Computed values

## Ga2AgCuPt4 (#65)
DFT (r2SCAN) results
mass density: 15.46 g cm⁻³
⟨d_NN⟩: 2.685 angstrom
unit-cell parameter a: 5.723 angstrom
b lattice parameter: 7.100 angstrom
unit-cell parameter c: 5.771 angstrom
Cu–neighbour distance averaged over the 12 closest atoms: 2.738 angstrom

## AlInCaGe2 (#156)
DFT (r2SCAN) results
mass density: 4.647 g cm⁻³
⟨d_NN⟩: 2.718 angstrom
unit-cell parameter a: 4.316 angstrom
unit-cell parameter c: 7.245 angstrom
⟨d_NN⟩ (Ca site, 6-fold coordination): 3.079 angstrom

## WAl6O12 (#148)
DFT (r2SCAN) results
mass density: 5.194 g cm⁻³
⟨d_NN⟩: 1.865 angstrom
unit-cell parameter a: 8.604 angstrom
unit-cell parameter c: 8.044 angstrom
⟨d_NN⟩ (Al site, 6-fold coordination): 1.936 angstrom

## GaN (P42/mnm)
DFT (r2SCAN) results
mass density: 5.813 g cm⁻³
⟨d_NN⟩: 1.920 angstrom
unit-cell parameter a: 5.477 angstrom
unit-cell parameter c: 3.189 angstrom
shortest interatomic distance involving Ga: 1.920 angstrom
measured: GaN (P63mc): density 6.1 g/cm³ (298 K)

## Hg2Ba (#74)
DFT (PBEsol) results
mass density: 10.06 g cm⁻³
⟨d_NN⟩: 3.142 angstrom
unit-cell parameter a: 5.132 angstrom
b lattice parameter: 7.914 angstrom
unit-cell parameter c: 8.756 angstrom
⟨d_NN⟩ (Hg site, 4-fold coordination): 3.029 angstrom

## ZrTeSeCl2 (#8)
r2SCAN+D3(BJ) results
mass density: 4.558 g cm⁻³
⟨d_NN⟩: 2.538 angstrom
unit-cell parameter a: 6.567 angstrom
b lattice parameter: 12.49 angstrom
unit-cell parameter c: 7.076 angstrom
interaxial angle β in the conventional cell: 112.2 deg

## MoNbCN (#160)
DFT (r2SCAN) results
mass density: 8.250 g cm⁻³
⟨d_NN⟩: 2.140 angstrom
unit-cell parameter a: 3.131 angstrom
unit-cell parameter c: 15.29 angstrom
⟨d_NN⟩ (Mo site, 6-fold coordination): 2.232 angstrom

## Al2MnV (#216), under uniaxial strain of -2% in the [110] direction
hybrid DFT (HSE06) results
mass density: 5.319 g cm⁻³
⟨d_NN⟩: 2.489 angstrom
minimum first-shell coordination distance d_min of V: 2.453 angstrom
maximum distance from V to its first-shell neighbors: 2.611 angstrom
average transverse strain: 0.979 %

## WVNbTa (#216)
DFT (r2SCAN) results
mass density: 13.03 g cm⁻³
⟨d_NN⟩: 2.761 angstrom
unit-cell parameter a: 6.376 angstrom
⟨d_NN⟩ (Ta site, 8-fold coordination): 2.761 angstrom
measured: WVNbTa (Im-3m): density 12.65 g/cm³ (polycrystal, as-cast)

## MoBa3Se6 (#12)
DFT (PBEsol) results
mass density: 5.538 g cm⁻³
⟨d_NN⟩: 2.705 angstrom
unit-cell parameter a: 12.35 angstrom
b lattice parameter: 6.645 angstrom
unit-cell parameter c: 8.325 angstrom
interaxial angle β in the conventional cell: 120.5 deg

## Ta2ZrAsP2 (Amm2)
DFT (r2SCAN) results
mass density: 9.425 g cm⁻³
⟨d_NN⟩: 2.584 angstrom
unit-cell parameter a: 3.390 angstrom
b lattice parameter: 10.37 angstrom
unit-cell parameter c: 5.916 angstrom
⟨d_NN⟩ (Zr site, 6-fold coordination): 2.665 angstrom

## InAuTi (#216), (001) in-plane biaxial strain of +3%
DFT (r2SCAN) results
mass density: 9.325 g cm⁻³
⟨d_NN⟩: 2.752 angstrom
minimum first-shell coordination distance d_min of Ti: 2.752 angstrom
maximum distance from Ti to its first-shell neighbors: 2.752 angstrom
lattice strain perpendicular to the (001) planes: -3.179 %

## ordered In0.8Al0.2As (#82)
DFT (r2SCAN) results
mass density: 5.253 g cm⁻³
⟨d_NN⟩: 2.550 angstrom
unit-cell parameter a: 9.509 angstrom
unit-cell parameter c: 6.019 angstrom
⟨d_NN⟩ (Al site, 4-fold coordination): 2.468 angstrom

## Co2FeAl (Fm-3m), -3% biaxial strain in the (001) plane
DFT (r2SCAN) results
mass density: 7.557 g cm⁻³
⟨d_NN⟩: 2.431 angstrom
minimum first-shell coordination distance d_min of Al: 2.431 angstrom
maximum distance from Al to its first-shell neighbors: 2.431 angstrom
lattice strain perpendicular to the (001) planes: 3.455 %

## BeNaP (#194)
DFT (r2SCAN) results
mass density: 2.053 g cm⁻³
⟨d_NN⟩: 2.428 angstrom
unit-cell parameter a: 3.676 angstrom
unit-cell parameter c: 8.707 angstrom
⟨d_NN⟩ (P site, 3-fold coordination): 2.122 angstrom

## CdZn2HgSSe3 (#8)
hybrid DFT (HSE06) results
mass density: 5.888 g cm⁻³
⟨d_NN⟩: 2.472 angstrom
unit-cell parameter a: 13.76 angstrom
b lattice parameter: 4.116 angstrom
unit-cell parameter c: 7.203 angstrom
interaxial angle β in the conventional cell: 99.83 deg

## CoFe5 (#189)
DFT (PBEsol) results
mass density: 9.533 g cm⁻³
⟨d_NN⟩: 2.380 angstrom
unit-cell parameter a: 4.205 angstrom
unit-cell parameter c: 3.847 angstrom
Co–neighbour distance averaged over the 12 closest atoms: 2.405 angstrom
Fe–neighbour distance averaged over the 12 closest atoms: 2.404 angstrom

## Sn2Zr6O (#225)
DFT (r2SCAN) results
mass density: 7.353 g cm⁻³
⟨d_NN⟩: 2.480 angstrom
unit-cell parameter a: 8.977 angstrom
Zr-site bond distance averaged over the first neighbor shell: 2.282 angstrom

## Pd4Au4Ge (I4/mmm)
DFT (r2SCAN) results
mass density: 14.62 g cm⁻³
⟨d_NN⟩: 2.711 angstrom
unit-cell parameter a: 8.283 angstrom
unit-cell parameter c: 4.258 angstrom
⟨d_NN⟩ (Au site, 12-fold coordination): 2.834 angstrom

## Al2GaBAs4 (#25)
DFT (r2SCAN) results
mass density: 4.420 g cm⁻³
⟨d_NN⟩: 2.279 angstrom
unit-cell parameter a: 3.835 angstrom
b lattice parameter: 7.720 angstrom
unit-cell parameter c: 5.511 angstrom
As-site bond distance averaged over the first neighbor shell: 2.325 angstrom

## Cd2MgSTe2 (#156)
DFT (PBEsol) results
mass density: 4.907 g cm⁻³
⟨d_NN⟩: 2.659 angstrom
unit-cell parameter a: 4.402 angstrom
unit-cell parameter c: 10.82 angstrom
⟨d_NN⟩ (Mg site, 4-fold coordination): 2.643 angstrom

## Zn7S5SeTe (R3m)
DFT (PBEsol) results
mass density: 5.712 g cm⁻³
⟨d_NN⟩: 2.516 angstrom
unit-cell parameter a: 3.616 angstrom
unit-cell parameter c: 63.49 angstrom
Zn-site bond distance averaged over the first neighbor shell: 2.555 angstrom

## WNbC (P-3m1)
DFT (r2SCAN) results
mass density: 12.07 g cm⁻³
⟨d_NN⟩: 2.146 angstrom
unit-cell parameter a: 3.096 angstrom
unit-cell parameter c: 9.572 angstrom
⟨d_NN⟩ (Nb site, 3-fold coordination): 2.176 angstrom

## Li4HCl2Br (P2/m)
DFT (r2SCAN) results
mass density: 2.256 g cm⁻³
⟨d_NN⟩: 2.314 angstrom
unit-cell parameter a: 6.162 angstrom
b lattice parameter: 3.654 angstrom
unit-cell parameter c: 6.171 angstrom
interaxial angle β in the conventional cell: 108.0 deg

## Al2Sc2GaN5 (#5)
hybrid DFT (HSE06) results
mass density: 3.894 g cm⁻³
⟨d_NN⟩: 1.944 angstrom
unit-cell parameter a: 10.22 angstrom
b lattice parameter: 4.603 angstrom
unit-cell parameter c: 7.228 angstrom
interaxial angle β in the conventional cell: 134.6 deg

## InB3As2Sb2 (#5)
DFT (r2SCAN) results
mass density: 5.862 g cm⁻³
⟨d_NN⟩: 2.218 angstrom
unit-cell parameter a: 11.76 angstrom
b lattice parameter: 5.380 angstrom
unit-cell parameter c: 5.391 angstrom
interaxial angle β in the conventional cell: 116.1 deg

## SnZnCa (#12)
DFT (r2SCAN) results
mass density: 5.180 g cm⁻³
⟨d_NN⟩: 2.826 angstrom
unit-cell parameter a: 10.96 angstrom
b lattice parameter: 4.615 angstrom
unit-cell parameter c: 7.541 angstrom
interaxial angle β in the conventional cell: 131.1 deg

## Rb2ZnO2 (I4/mmm)
hybrid DFT (HSE06) results
mass density: 3.763 g cm⁻³
⟨d_NN⟩: 2.177 angstrom
unit-cell parameter a: 4.170 angstrom
unit-cell parameter c: 13.62 angstrom
⟨d_NN⟩ (Rb site, 5-fold coordination): 2.954 angstrom

## WSc3O (#221)
DFT (r2SCAN) results
mass density: 6.730 g cm⁻³
⟨d_NN⟩: 2.358 angstrom
unit-cell parameter a: 4.355 angstrom
⟨d_NN⟩ (W site, 12-fold coordination): 3.079 angstrom

## Au7Pd (#225)
DFT (r2SCAN) results
mass density: 17.95 g cm⁻³
⟨d_NN⟩: 2.896 angstrom
unit-cell parameter a: 8.191 angstrom
⟨d_NN⟩ (Au site, 12-fold coordination): 2.896 angstrom

## ZnPb2O3 (#71)
hybrid DFT (HSE06) results
mass density: 9.393 g cm⁻³
⟨d_NN⟩: 2.188 angstrom
unit-cell parameter a: 3.580 angstrom
b lattice parameter: 3.936 angstrom
unit-cell parameter c: 13.24 angstrom
⟨d_NN⟩ (Pb site, 7-fold coordination): 2.654 angstrom

## AlGa2In3P6 (#156)
DFT (r2SCAN) results
mass density: 4.190 g cm⁻³
⟨d_NN⟩: 2.433 angstrom
unit-cell parameter a: 4.005 angstrom
unit-cell parameter c: 19.88 angstrom
⟨d_NN⟩ (P site, 4-fold coordination): 2.465 angstrom